Relaxed structures from a DFT study of one V atom on free-standing monolayer GaS with one S vacancy in the upper face

They can include metastable forms and reference structures, such as a clean host or a free molecule. Learned potentials proposed many of the starting structures, and made any amorphous part.

A slab (Ga32S31V, net moment 1 μB), relaxed in r2SCAN+rVV10:
64
Lattice="14.3082 0 0 -7.1541 12.3913 0 0 0 19" pbc="T T F"
S 0.003 0.034 6.952
S 1.816 3.14 7.011
S 12.507 3.109 7.045
S -3.506 12.352 6.955
S 3.517 12.352 6.993
S 5.38 3.123 7.107
S 8.936 3.116 7.109
S -0.002 6.183 7.092
S 3.604 6.221 7.141
S 7.156 6.235 7.133
S -1.789 9.266 7.085
S 1.781 9.268 7.089
S 0.001 12.375 7.067
S 10.707 6.209 7.151
S 5.392 9.343 7.181
S 8.907 9.339 7.18
Ga 1.85 1.024 7.969
Ga 12.483 0.996 8.021
Ga 5.362 1.023 8.115
Ga 8.941 1.02 8.127
Ga 0.009 4.102 8.116
Ga 3.572 4.136 8.16
Ga 10.747 4.119 8.159
Ga 7.159 4.168 8.189
Ga -1.781 7.22 8.182
Ga 1.781 7.219 8.18
Ga 5.383 7.274 8.231
Ga 8.927 7.272 8.233
Ga -3.556 10.343 8.159
Ga -0.005 10.308 8.152
Ga 3.547 10.333 8.176
Ga 7.151 10.47 8.277
Ga 12.437 0.682 10.442
Ga 1.853 0.782 10.38
Ga 5.38 1.028 10.553
Ga 8.901 1.018 10.563
Ga 0.018 4.078 10.554
Ga 3.603 4.115 10.609
Ga 10.713 4.085 10.604
Ga 7.161 4.186 10.628
Ga -1.784 7.193 10.617
Ga 1.775 7.191 10.617
Ga -3.564 10.317 10.606
Ga -0.015 10.295 10.595
Ga 3.529 10.295 10.624
Ga 5.391 7.321 10.666
Ga 8.909 7.322 10.669
Ga 7.118 10.951 10.727
S 12.616 2.898 11.64
S 1.754 2.962 11.639
S -0.019 12.375 11.649
S 3.637 0.003 11.652
S 5.383 3.087 11.667
S 8.936 3.079 11.678
S -0.006 6.117 11.678
S 3.58 6.186 11.686
S 7.153 6.235 11.743
S 10.731 6.163 11.68
S 1.751 9.248 11.694
S -1.791 9.257 11.685
S -5.424 9.444 11.653
S 5.394 9.423 11.666
S 3.464 12.37 11.681
V 0.021 1.116 12.048

A slab (Ga32S31V, net moment 1 μB), relaxed in r2SCAN+rVV10:
64
Lattice="14.3082 0 0 -7.1541 12.3913 0 0 0 19" pbc="T T F"
S -1.779 3.169 6.953
S -5.291 9.252 6.988
S 5.373 9.267 7.04
S 3.538 12.385 7.006
S 7.134 12.368 6.951
S 7.131 0.001 7.137
S 5.342 3.071 7.128
S 8.925 3.088 7.103
S -3.553 6.195 7.063
S 0.035 6.199 7.081
S 3.589 6.159 7.146
S 7.153 6.172 7.104
S -1.752 9.29 7.084
S 1.811 9.289 7.087
S 1.778 3.035 7.176
S -3.621 12.381 7.177
Ga 12.507 1.081 7.968
Ga 7.215 10.302 8.016
Ga 10.753 4.123 8.111
Ga -1.76 7.224 8.148
Ga 8.965 7.224 8.122
Ga 3.608 10.339 8.112
Ga 5.33 1.016 8.226
Ga 8.953 1.016 8.156
Ga -0.014 4.131 8.156
Ga 3.559 4.085 8.228
Ga 7.131 4.106 8.184
Ga 1.803 7.23 8.177
Ga 5.378 7.238 8.153
Ga -3.557 10.288 8.171
Ga 0.023 10.315 8.175
Ga 1.678 0.949 8.275
Ga 12.715 1.203 10.38
Ga 7.507 10.42 10.436
Ga 10.739 4.136 10.549
Ga 3.625 10.36 10.55
Ga 8.955 1.053 10.605
Ga 0.012 4.137 10.603
Ga 7.113 4.099 10.623
Ga -1.743 7.222 10.59
Ga 1.828 7.241 10.612
Ga 5.423 7.224 10.599
Ga 8.986 7.192 10.558
Ga -3.517 10.292 10.62
Ga 0.05 10.324 10.613
Ga 1.275 0.678 10.726
Ga 5.283 1 10.661
Ga 3.523 4.045 10.664
S 10.878 0.03 11.635
S 1.699 2.963 11.648
S -1.81 3.138 11.649
S -3.543 6.179 11.644
S 5.502 9.467 11.635
S 5.343 3.069 11.738
S 8.953 3.109 11.663
S 0.044 6.203 11.681
S 3.616 6.202 11.676
S 7.184 6.19 11.672
S -5.282 9.199 11.677
S -1.72 9.274 11.689
S 1.871 9.319 11.673
S -3.691 12.342 11.662
S 0.018 12.39 11.681
V 6.189 11.841 12.049

A slab (Ga32S31V, net moment 1 μB), relaxed in r2SCAN+rVV10:
64
Lattice="14.3082 0 0 -7.1541 12.3913 0 0 0 19" pbc="T T F"
S 0.119 0.017 6.741
S 1.821 3.203 6.817
S -3.46 12.363 6.774
S 8.948 9.266 6.931
S 7.22 0.003 7.021
S -1.762 3.063 6.982
S 5.405 3.114 6.95
S 8.97 3.075 7.03
S -0.013 6.199 6.952
S 7.159 6.202 6.999
S 10.73 6.156 7.021
S 3.598 6.252 6.964
S -1.786 9.276 6.952
S 1.78 9.304 7
S 5.334 9.339 6.986
S 10.791 0.004 7.073
Ga 1.936 1.092 7.826
Ga 7.188 10.418 7.911
Ga 5.365 1.026 7.992
Ga 12.707 0.977 8.031
Ga 0.033 4.12 8.014
Ga 3.59 4.154 7.978
Ga -1.786 7.224 8.05
Ga 1.768 7.22 8.033
Ga 5.379 7.28 8.028
Ga -3.576 10.36 7.962
Ga 8.996 1.024 8.124
Ga 7.173 4.127 8.065
Ga 10.778 4.083 8.091
Ga 8.952 7.234 8.06
Ga -0.023 10.316 8.059
Ga 3.55 10.334 8.108
Ga 13.516 0.8 10.328
Ga 1.683 1.156 10.253
Ga 5.253 1.033 10.43
Ga 3.592 4.157 10.416
Ga -3.685 10.385 10.405
Ga 6.999 10.576 10.357
Ga 10.802 4 10.529
Ga -0.007 4.083 10.465
Ga 7.169 4.121 10.503
Ga -1.837 7.217 10.486
Ga 1.707 7.168 10.467
Ga 5.359 7.202 10.469
Ga 8.906 7.26 10.497
Ga -0.117 10.305 10.494
Ga 3.356 10.271 10.548
Ga 8.898 1.023 10.564
S 3.397 0.056 11.448
S 12.625 2.836 11.485
S 1.842 3.135 11.486
S 5.349 3.099 11.516
S 3.564 6.219 11.531
S 10.705 6.155 11.546
S -1.936 9.306 11.531
S 8.775 9.426 11.459
S -0.125 12.39 11.537
S 8.947 3.09 11.617
S -0.066 6.143 11.557
S 7.131 6.211 11.58
S 1.613 9.182 11.591
S 5.24 9.332 11.646
S 3.246 12.177 11.859
V 5.467 11.65 12.259

A slab (Ga32S31V, net moment 1 μB), relaxed in r2SCAN+rVV10:
64
Lattice="14.3082 0 0 -7.1541 12.3913 0 0 0 19" pbc="T T F"
V 7.141 10.365 6.633
S 1.8 3.134 7.638
S 12.486 3.133 7.64
S -3.532 12.377 7.636
S 3.509 12.377 7.637
S -0.011 0.064 7.701
S 5.363 3.126 7.702
S 8.923 3.126 7.702
S -0.012 6.195 7.722
S 3.604 6.242 7.749
S 7.142 6.242 7.748
S 10.681 6.242 7.749
S -1.818 9.289 7.722
S 1.796 9.289 7.722
S -0.011 12.386 7.679
S 5.442 9.395 7.979
S 8.842 9.395 7.978
Ga 5.375 1.048 8.755
Ga 8.912 1.048 8.756
Ga 1.933 1.105 8.818
Ga 12.354 1.104 8.819
Ga -0.011 4.1 8.758
Ga 3.557 4.141 8.785
Ga 7.143 4.144 8.798
Ga 10.728 4.142 8.785
Ga -1.796 7.226 8.816
Ga 1.773 7.226 8.816
Ga -0.012 10.324 8.78
Ga 5.376 7.178 8.931
Ga 8.909 7.179 8.931
Ga -3.484 10.426 8.893
Ga 3.461 10.426 8.895
Ga 7.143 10.551 9.378
Ga 5.383 1.034 11.195
Ga 8.903 1.033 11.196
Ga -0.012 3.995 11.199
Ga 3.536 4.081 11.23
Ga 10.749 4.081 11.23
Ga 7.143 4.187 11.238
Ga -0.012 10.298 11.223
Ga 1.825 0.767 11.287
Ga 12.461 0.765 11.289
Ga -1.787 7.178 11.251
Ga 1.764 7.178 11.251
Ga 5.361 7.341 11.377
Ga 8.923 7.342 11.376
Ga -3.58 10.308 11.351
Ga 3.557 10.307 11.353
Ga 7.145 11.531 11.584
S 1.766 2.948 12.25
S 12.519 2.948 12.25
S 5.368 3.101 12.267
S 8.917 3.101 12.267
S -0.012 6.08 12.273
S 3.553 6.158 12.309
S 10.731 6.159 12.309
S -1.758 9.239 12.316
S 1.733 9.239 12.316
S -5.4 9.405 12.343
S 5.376 9.403 12.345
S -0.011 12.376 12.261
S 7.143 6.222 12.366
S -3.437 12.388 12.366
S 3.415 12.387 12.367

A slab (Ga32S31V, net moment 1 μB), relaxed in r2SCAN+rVV10:
64
Lattice="14.3082 0 0 -7.1541 12.3913 0 0 0 19" pbc="T T F"
V 5.327 11.403 6.556
S -3.503 12.365 7.54
S 1.801 3.201 7.561
S 5.394 3.109 7.675
S 8.982 3.067 7.746
S -0.017 6.202 7.719
S 7.167 6.2 7.716
S 3.576 6.254 7.684
S -1.804 9.283 7.718
S 8.931 9.257 7.693
S -7.104 12.313 7.662
S 0.035 12.382 7.72
S 12.56 3.015 7.813
S 10.732 6.137 7.773
S 1.79 9.324 7.766
S 5.323 9.37 7.819
S 3.683 12.362 7.998
Ga 5.355 1.023 8.736
Ga 2.072 1.205 8.742
Ga 3.584 4.157 8.717
Ga -3.602 10.353 8.747
Ga 0.045 4.134 8.819
Ga 7.175 4.119 8.786
Ga 5.372 7.142 8.819
Ga -1.799 7.224 8.816
Ga 1.757 7.233 8.807
Ga 8.963 7.228 8.828
Ga -0.039 10.32 8.827
Ga 8.843 1.077 8.92
Ga 10.774 4.076 8.88
Ga 7.254 10.29 8.99
Ga 12.739 1.044 9.084
Ga 3.487 10.25 9.066
Ga 5.258 1.032 11.184
Ga 1.578 1.206 11.164
Ga 7.19 4.114 11.224
Ga 3.59 4.173 11.158
Ga -1.846 7.234 11.25
Ga 1.723 7.23 11.25
Ga -3.723 10.394 11.194
Ga 10.823 3.994 11.32
Ga 0.001 4.112 11.276
Ga 5.347 7.269 11.268
Ga 8.906 7.287 11.27
Ga -0.1 10.322 11.268
Ga 13.48 0.674 11.371
Ga 8.97 0.957 11.375
Ga 6.859 10.606 11.445
Ga 3.465 10.334 11.503
S 3.399 0.079 12.207
S 5.359 3.11 12.228
S 7.031 0.005 12.292
S -1.662 2.903 12.303
S 8.944 3.075 12.339
S 1.871 3.213 12.302
S -0.058 6.2 12.311
S 3.555 6.214 12.259
S 7.131 6.189 12.286
S 10.703 6.159 12.298
S -1.936 9.325 12.273
S 8.8 9.404 12.284
S 1.626 9.242 12.39
S 5.266 9.224 12.444
S 3.541 12.367 12.42

A slab (Ga32S31V, net moment 1 μB), relaxed in r2SCAN+rVV10:
64
Lattice="14.3082 0 0 -7.1541 12.3913 0 0 0 19" pbc="T T F"
S 7.131 12.38 7.024
S 5.327 9.247 7.081
S 1.717 9.253 7.079
S 3.517 12.383 7.082
S 1.743 3.084 7.25
S 5.33 3.079 7.221
S 8.917 3.105 7.208
S -0.033 6.172 7.214
S 3.549 6.158 7.208
S 7.146 6.172 7.208
S 10.712 6.187 7.243
S -1.827 9.28 7.214
S -0.048 12.388 7.208
S 12.495 3.059 7.271
S 8.895 9.294 7.271
S -3.614 12.361 7.25
Ga 3.534 10.302 8.11
Ga 8.936 1.01 8.226
Ga 1.767 7.239 8.237
Ga 5.342 7.236 8.226
Ga -0.002 10.304 8.237
Ga 12.502 0.921 8.264
Ga 1.685 0.975 8.259
Ga 5.323 1.018 8.304
Ga -0.036 4.124 8.317
Ga 3.542 4.103 8.304
Ga 7.12 4.112 8.29
Ga 10.709 4.108 8.291
Ga -1.8 7.224 8.29
Ga 8.911 7.223 8.292
Ga -3.602 10.301 8.317
Ga 7.047 10.369 8.266
V 5.825 11.623 10.281
Ga 3.523 10.295 10.551
Ga 1.41 0.817 10.705
Ga 5.301 1.02 10.739
Ga 9.002 1.024 10.66
Ga 3.533 4.083 10.739
Ga 7.116 4.11 10.732
Ga 10.686 4.157 10.724
Ga -1.763 7.245 10.729
Ga 8.941 7.178 10.725
Ga 1.825 7.278 10.681
Ga 5.386 7.286 10.66
Ga 0.061 10.336 10.681
Ga 0.043 4.236 10.758
Ga -3.466 10.312 10.758
Ga 12.892 1.451 10.986
Ga 7.704 10.443 10.992
S 10.89 0.012 11.647
S 5.454 9.426 11.647
S 7.177 0.007 11.743
S 3.593 6.214 11.743
S 1.716 2.996 11.762
S 5.331 3.08 11.823
S 8.931 3.074 11.787
S -3.569 6.202 11.801
S 7.126 6.199 11.787
S 0.059 6.282 11.817
S -1.686 9.305 11.817
S 1.851 9.331 11.79
S -3.705 12.382 11.762
S -1.8 3.38 11.974
S -5.126 9.144 11.976

A slab (Ga32S31V, net moment 1 μB), relaxed in r2SCAN+rVV10:
64
Lattice="14.3082 0 0 -7.1541 12.3913 0 0 0 19" pbc="T T F"
S 0.184 0.072 6.978
S 1.835 3.202 7.116
S 5.293 9.235 7.094
S -3.467 12.384 7.062
S 5.422 3.102 7.22
S -1.73 3.167 7.208
S -0.028 6.222 7.212
S 3.583 6.24 7.236
S 7.165 6.181 7.244
S -1.842 9.288 7.244
S 0.039 12.371 7.23
S 8.997 3.055 7.259
S 10.705 6.175 7.297
S 1.71 9.275 7.265
S 8.831 9.336 7.337
S 3.677 12.347 7.615
Ga 1.968 1.109 8.159
Ga 6.973 10.474 8.218
Ga 5.381 1.019 8.27
Ga 12.917 1.185 8.251
Ga 7.205 4.114 8.318
Ga 0.077 4.178 8.308
Ga 3.618 4.153 8.256
Ga -1.811 7.231 8.33
Ga 1.751 7.194 8.314
Ga 5.389 7.248 8.299
Ga 8.913 7.239 8.344
Ga -0.072 10.336 8.339
Ga -3.62 10.398 8.264
Ga 8.9 1.033 8.405
Ga 10.762 4.092 8.367
Ga 3.535 10.079 8.352
V 4.876 11.805 9.769
Ga 1.77 1.244 10.607
Ga 5.281 1.033 10.722
Ga 3.644 4.188 10.684
Ga -3.707 10.431 10.692
Ga 8.837 0.971 10.821
Ga 10.82 3.975 10.808
Ga 0.037 4.13 10.765
Ga 7.22 4.104 10.759
Ga -1.856 7.22 10.763
Ga 1.703 7.158 10.751
Ga 5.371 7.247 10.754
Ga 8.885 7.238 10.77
Ga -0.154 10.328 10.78
Ga 13.703 0.899 10.852
Ga 6.823 10.556 10.87
Ga 3.385 10.086 10.999
S 8.732 9.452 11.677
S 3.495 12.279 11.701
S 3.432 0.081 11.776
S -1.627 2.912 11.797
S 5.391 3.106 11.777
S 1.908 3.229 11.8
S 10.694 6.145 11.812
S -0.075 6.178 11.848
S 3.566 6.227 11.782
S 7.135 6.175 11.838
S -1.972 9.309 11.803
S 8.975 3.046 11.877
S 1.552 9.174 11.908
S -0.14 12.368 11.875
S 5.271 9.181 12.022

A slab (Ga32S31V, net moment 5 μB), relaxed in r2SCAN+rVV10:
64
Lattice="14.3082 0 0 -7.1541 12.3913 0 0 0 19" pbc="T T F"
S 10.095 0.329 6.554
V 4.798 11.649 7.038
S 7.164 12.302 7.617
S 1.75 3.091 7.829
S 5.317 3.118 7.788
S 8.886 3.222 7.785
S -3.554 6.183 7.819
S 0.011 6.193 7.842
S 7.128 6.236 7.819
S -5.303 9.258 7.807
S -1.758 9.269 7.788
S 5.431 9.33 7.839
S -3.635 12.383 7.806
S -0.143 12.376 7.797
S 12.505 2.984 7.883
S 3.565 6.212 7.858
S 1.879 9.358 7.864
Ga 9.018 0.988 8.477
Ga 12.461 0.848 8.944
Ga 1.727 1.016 8.874
Ga 5.291 1.059 8.878
Ga -0.043 4.112 8.914
Ga 3.547 4.12 8.904
Ga 10.733 4.111 8.876
Ga 7.093 4.156 8.879
Ga -1.778 7.228 8.9
Ga 5.354 7.215 8.931
Ga 8.961 7.206 8.893
Ga 1.784 7.279 8.919
Ga -3.526 10.313 8.88
Ga 0.013 10.321 8.865
Ga 7.267 10.338 8.887
Ga 3.637 10.473 9.018
Ga 9.065 0.991 11.033
Ga 1.511 0.801 11.332
Ga 5.309 1.05 11.301
Ga -0.007 4.115 11.345
Ga 3.544 4.074 11.346
Ga 7.114 4.129 11.306
Ga 10.749 4.116 11.304
Ga -1.772 7.226 11.343
Ga 8.942 7.247 11.332
Ga -3.536 10.316 11.321
Ga 0.022 10.307 11.297
Ga 7.248 10.62 11.339
Ga 12.71 0.968 11.372
Ga 1.794 7.242 11.354
Ga 5.403 7.292 11.375
Ga 3.614 10.34 11.435
S 7.225 0.042 12.208
S 8.937 3.021 12.234
S 10.8 0.052 12.383
S 1.726 2.952 12.354
S 5.349 3.088 12.424
S 12.538 3.055 12.421
S 0.015 6.183 12.422
S 3.592 6.191 12.392
S 7.167 6.194 12.408
S 10.734 6.188 12.4
S -1.758 9.297 12.416
S 1.798 9.303 12.446
S -5.366 9.351 12.375
S 5.495 9.406 12.409
S -3.653 12.38 12.36

A slab (Ga32S31V, net moment 1 μB), relaxed in r2SCAN+rVV10:
64
Lattice="14.3082 0 0 -7.1541 12.3913 0 0 0 19" pbc="T T F"
S 0.574 0.372 6.483
V 5.893 11.667 7.024
S 5.401 3.12 7.85
S 1.825 3.218 7.831
S -3.473 12.372 7.834
S 7.186 0 7.893
S 12.541 2.975 7.924
S 8.968 3.096 7.896
S -0.032 6.194 7.855
S 3.593 6.231 7.893
S 7.164 6.219 7.902
S 10.712 6.19 7.942
S -1.817 9.277 7.857
S 1.734 9.267 7.886
S 5.292 9.333 7.899
S 8.833 9.382 7.945
S 3.584 12.31 7.906
Ga 1.637 0.96 8.435
Ga 5.387 1.061 8.938
Ga -0.013 4.127 8.922
Ga 3.614 4.144 8.938
Ga -3.597 10.326 8.927
Ga 12.673 0.854 9.037
Ga 8.939 1.052 8.979
Ga 7.168 4.137 8.962
Ga 10.782 4.086 8.981
Ga -1.792 7.233 8.965
Ga 1.752 7.201 8.954
Ga 5.38 7.222 8.981
Ga 8.926 7.298 8.988
Ga -0.048 10.313 8.955
Ga 3.478 10.265 9.025
Ga 7.058 10.595 9.015
Ga 1.479 0.879 11.06
Ga 9.004 1.012 11.425
Ga 5.327 1.051 11.363
Ga -0.018 4.126 11.352
Ga 3.578 4.093 11.361
Ga 7.153 4.121 11.406
Ga 10.768 4.074 11.416
Ga -1.792 7.232 11.406
Ga 1.76 7.212 11.396
Ga 5.372 7.269 11.429
Ga 8.918 7.27 11.423
Ga -3.601 10.321 11.356
Ga -0.032 10.314 11.397
Ga 7.128 10.511 11.448
Ga 12.803 0.871 11.476
Ga 3.557 10.311 11.46
S 3.399 0.048 12.256
S 1.744 2.944 12.258
S 7.139 0.001 12.437
S 3.564 6.178 12.442
S -1.724 3.007 12.464
S 5.356 3.091 12.478
S 8.951 3.08 12.479
S -0.011 6.171 12.479
S 7.144 6.197 12.482
S 10.723 6.183 12.458
S -1.824 9.305 12.48
S 1.752 9.276 12.489
S 5.382 9.346 12.517
S -5.411 9.379 12.482
S 3.674 12.38 12.484

A slab (Ga32S31V, net moment 1 μB), relaxed in r2SCAN+rVV10:
64
Lattice="14.3082 0 0 -7.1541 12.3913 0 0 0 19" pbc="T T F"
S 5.327 8.585 6.556
V 5.333 10.73 7.039
S 14.235 0.06 7.616
S 10.794 0.044 7.839
S 1.751 3.057 7.804
S 5.357 3.051 7.785
S 8.963 3.062 7.817
S -1.789 3.175 7.806
S 3.491 6.084 7.795
S 7.231 6.091 7.784
S -3.577 6.227 7.818
S -0.008 6.239 7.786
S -1.787 9.309 7.84
S -3.603 12.367 7.827
S 1.887 9.344 7.861
S 8.837 9.342 7.88
S 0.007 12.378 7.855
Ga 5.361 7.321 8.477
Ga 1.743 0.993 8.872
Ga 5.34 1.017 8.902
Ga 8.922 1.036 8.929
Ga 12.586 1.129 8.886
Ga 3.561 4.058 8.876
Ga 7.145 4.07 8.877
Ga 0.013 4.186 8.878
Ga 10.72 4.163 8.891
Ga -1.785 7.242 8.899
Ga 1.789 7.247 8.863
Ga 8.926 7.245 8.874
Ga -3.615 10.304 8.912
Ga 0.04 10.302 8.917
Ga 6.965 10.373 8.941
Ga 3.729 10.31 9.015
Ga 5.39 7.362 11.032
Ga 1.451 0.914 11.331
Ga 5.3 1.038 11.344
Ga 12.819 0.972 11.339
Ga 3.563 4.078 11.299
Ga 7.131 4.102 11.303
Ga 10.746 4.125 11.33
Ga 0.011 4.175 11.319
Ga -1.783 7.249 11.342
Ga 1.781 7.262 11.295
Ga 8.938 7.257 11.303
Ga -3.595 10.333 11.344
Ga 9.014 1.038 11.374
Ga 0.014 10.329 11.352
Ga 3.607 10.355 11.433
Ga 7.193 10.531 11.371
S 3.648 6.242 12.205
S 7.083 6.235 12.232
S 3.42 0.024 12.353
S 7.157 0.02 12.391
S 10.891 0.06 12.407
S 1.74 3.043 12.359
S -1.74 3.073 12.374
S 5.348 3.094 12.422
S 8.946 3.116 12.407
S -3.584 6.207 12.398
S 0.018 6.225 12.414
S -1.793 9.318 12.42
S 1.801 9.302 12.444
S 5.445 9.333 12.381
S 8.914 9.337 12.421

A slab (Ga32S31V, net moment 5 μB), relaxed in r2SCAN+rVV10:
64
Lattice="14.3082 0 0 -7.1541 12.3913 0 0 0 19" pbc="T T F"
S 0.592 0.344 6.483
V 5.896 11.666 7.033
S 1.827 3.213 7.846
S -3.459 12.369 7.847
S 7.191 -0.001 7.907
S 12.544 2.964 7.949
S 5.405 3.122 7.863
S 8.971 3.098 7.913
S -0.03 6.188 7.87
S 3.594 6.23 7.907
S 7.167 6.222 7.913
S -1.811 9.274 7.87
S 1.736 9.264 7.901
S 5.296 9.342 7.919
S 8.838 9.383 7.949
S 3.583 12.309 7.918
S 10.716 6.188 7.957
Ga 1.645 0.952 8.431
Ga -0.011 4.121 8.939
Ga -3.592 10.323 8.939
Ga 12.691 0.83 9.044
Ga 5.395 1.063 8.952
Ga 8.945 1.052 8.993
Ga 3.617 4.142 8.952
Ga 7.171 4.141 8.976
Ga 10.786 4.084 8.999
Ga -1.788 7.23 8.979
Ga 1.753 7.198 8.969
Ga 5.382 7.222 8.993
Ga 8.929 7.301 8.999
Ga -0.045 10.312 8.969
Ga 3.475 10.269 9.041
Ga 7.064 10.578 9.043
Ga 1.506 0.872 11.065
Ga 8.996 1.016 11.44
Ga 5.335 1.055 11.376
Ga -0.017 4.119 11.368
Ga 3.58 4.095 11.376
Ga 7.153 4.131 11.42
Ga 10.765 4.081 11.434
Ga -1.789 7.229 11.421
Ga 1.761 7.21 11.411
Ga 5.377 7.285 11.44
Ga 8.916 7.285 11.434
Ga -3.596 10.319 11.368
Ga -0.031 10.313 11.411
Ga 12.744 0.881 11.481
Ga 3.554 10.314 11.476
Ga 7.135 10.598 11.481
S 3.414 0.047 12.27
S 1.747 2.936 12.271
S 7.138 0.001 12.454
S -1.727 3.006 12.485
S 5.359 3.095 12.492
S 8.947 3.086 12.494
S -0.009 6.165 12.494
S 3.569 6.183 12.454
S 7.145 6.208 12.494
S 10.72 6.191 12.472
S -1.821 9.303 12.494
S 1.751 9.273 12.504
S -5.415 9.394 12.485
S 5.392 9.367 12.516
S 3.652 12.38 12.517

A slab (Ga32S31V, net moment 3 μB), relaxed in r2SCAN+rVV10:
64
Lattice="14.3082 0 0 -7.1541 12.3913 0 0 0 19" pbc="T T F"
S 1.77 3.171 7.136
S -5.274 9.201 7.052
S 5.29 9.269 7.129
S -3.456 12.357 7.057
S 7.194 0.013 7.236
S 5.352 3.106 7.246
S 3.544 6.212 7.208
S 7.14 6.201 7.245
S 10.743 6.152 7.234
S -1.775 9.285 7.247
S 3.541 12.36 7.246
S -1.777 3.131 7.267
S 8.953 3.091 7.305
S -0.011 6.193 7.276
S 1.784 9.304 7.277
S -7.012 12.306 7.733
V 12.469 1.045 8.218
Ga -3.601 10.337 8.227
Ga 5.388 1.012 8.28
Ga 2.129 1.169 8.253
Ga 7.138 4.138 8.319
Ga 3.546 4.162 8.285
Ga -1.809 7.222 8.323
Ga 1.773 7.236 8.328
Ga 5.322 7.238 8.282
Ga 8.973 7.216 8.277
Ga 7.206 9.951 8.252
Ga -0.006 10.346 8.323
Ga 8.946 1.033 8.389
Ga 0.024 4.12 8.358
Ga 10.733 4.126 8.389
Ga 3.598 10.311 8.353
Ga 14.067 0.141 10.181
Ga 11.93 1.377 10.59
Ga 5.297 1.032 10.729
Ga 1.878 1.223 10.672
Ga 3.529 4.174 10.732
Ga 7.114 4.152 10.746
Ga 5.304 7.25 10.73
Ga 8.91 7.287 10.726
Ga 7.04 10.159 10.669
Ga -3.676 10.381 10.686
Ga 8.846 1.027 10.828
Ga -0.045 4.133 10.805
Ga 10.685 4.219 10.827
Ga 1.753 7.25 10.764
Ga -1.842 7.256 10.758
Ga -0.051 10.359 10.757
Ga 3.555 10.366 10.802
S 3.5 0.027 11.815
S 5.313 3.112 11.784
S 8.887 3.129 11.849
S -0.048 6.231 11.831
S 3.541 6.218 11.832
S 7.116 6.234 11.78
S -1.876 9.344 11.773
S 1.736 9.32 11.828
S 8.882 9.342 11.815
S 7.052 0.01 11.872
S 10.634 0.015 11.948
S 1.779 3.171 11.888
S 12.456 3.179 11.947
S 10.672 6.279 11.873
S 5.299 9.267 11.882

A slab (Ga32S31V, net moment 1 μB), relaxed in r2SCAN+rVV10:
64
Lattice="14.3082 0 0 -7.1541 12.3913 0 0 0 19" pbc="T T F"
S -1.818 3.167 7.027
S 1.815 3.167 7.027
S -3.515 12.313 7.08
S -0.002 12.343 7.135
S 3.512 12.313 7.08
S 5.37 3.072 7.19
S 8.935 3.072 7.19
S -0.002 6.178 7.201
S 3.604 6.212 7.185
S 7.152 6.202 7.246
S 10.701 6.212 7.185
S -1.809 9.259 7.21
S 1.805 9.259 7.21
S 5.417 9.314 7.325
S 8.888 9.314 7.325
S -0.002 0.074 7.678
Ga 5.38 0.977 8.222
Ga 8.924 0.977 8.222
Ga 2.054 1.187 8.189
Ga 12.251 1.187 8.189
Ga -0.002 4.072 8.188
Ga 3.571 4.136 8.225
Ga 10.734 4.136 8.225
Ga -0.002 10.295 8.248
Ga 7.152 4.112 8.267
Ga -1.801 7.196 8.274
Ga 1.797 7.196 8.274
Ga 5.357 7.217 8.33
Ga 8.947 7.216 8.33
Ga -3.577 10.318 8.305
Ga 3.573 10.318 8.305
Ga 7.152 10.197 8.623
Ga 7.152 12.246 10.236
Ga 2.085 1.024 10.61
Ga 12.22 1.024 10.611
Ga -0.002 3.993 10.644
Ga 5.402 0.974 10.669
Ga 8.902 0.974 10.669
Ga 3.546 4.067 10.672
Ga 7.152 4.107 10.697
Ga 10.759 4.067 10.672
Ga -1.79 7.152 10.708
Ga 1.786 7.152 10.708
Ga -0.002 10.271 10.683
Ga 5.328 7.171 10.768
Ga 8.977 7.171 10.768
Ga -3.537 10.289 10.752
Ga 3.533 10.289 10.753
V 7.152 10.049 11.268
S 5.36 3.047 11.726
S 8.945 3.047 11.726
S -0.002 6.069 11.723
S 1.785 3.003 11.768
S 12.52 3.003 11.768
S 3.543 6.09 11.8
S 10.761 6.09 11.8
S 7.152 6.152 11.81
S -1.742 9.22 11.779
S 1.738 9.22 11.779
S -3.475 12.347 11.843
S -0.002 12.33 11.771
S 3.472 12.347 11.843
S -5.151 9.145 11.973
S 5.147 9.144 11.973

A slab (Ga32S31V, net moment 1 μB), relaxed in r2SCAN+rVV10:
64
Lattice="14.3082 0 0 -7.1541 12.3913 0 0 0 19" pbc="T T F"
V 7.158 10.28 6.522
S -3.473 12.375 7.53
S 1.801 3.186 7.56
S 7.202 0 7.707
S 5.396 3.105 7.679
S 8.978 3.064 7.736
S -0.017 6.195 7.704
S 7.16 6.178 7.72
S 3.597 6.256 7.696
S -1.809 9.284 7.705
S 1.794 9.312 7.726
S 8.938 9.256 7.688
S -7.046 12.305 7.697
S 12.56 3.002 7.807
S 10.723 6.144 7.767
S 5.401 9.336 7.807
S 3.616 12.39 7.836
Ga 5.391 1.024 8.739
Ga 2.022 1.15 8.698
Ga 3.58 4.15 8.716
Ga 0.04 4.12 8.806
Ga 7.185 4.088 8.794
Ga -1.791 7.22 8.804
Ga 1.765 7.236 8.787
Ga 5.391 7.182 8.831
Ga 8.934 7.157 8.841
Ga -0.018 10.333 8.79
Ga -3.551 10.406 8.753
Ga 8.939 1.029 8.883
Ga 10.766 4.059 8.856
Ga 3.499 10.36 8.93
Ga 12.584 0.948 8.975
Ga 7.195 10.351 9.262
Ga 1.571 1.213 11.113
Ga 5.266 1.025 11.185
Ga 7.192 4.102 11.232
Ga 3.583 4.162 11.155
Ga -1.841 7.237 11.233
Ga 1.73 7.234 11.224
Ga -0.092 10.338 11.229
Ga -3.735 10.392 11.21
Ga 13.438 0.763 11.28
Ga 8.968 0.968 11.326
Ga 10.801 4 11.295
Ga 0.005 4.131 11.259
Ga 5.346 7.255 11.274
Ga 8.894 7.288 11.294
Ga 3.49 10.345 11.392
Ga 6.834 10.679 11.735
S 3.377 0.08 12.192
S 5.353 3.102 12.23
S -1.928 9.333 12.245
S 7.042 0.001 12.289
S -1.674 2.926 12.271
S 8.947 3.071 12.345
S 1.856 3.198 12.292
S -0.054 6.215 12.301
S 3.545 6.202 12.255
S 7.132 6.181 12.301
S 10.704 6.164 12.28
S 1.652 9.268 12.322
S 8.82 9.385 12.331
S 3.571 12.371 12.35
S 5.2 9.198 12.478
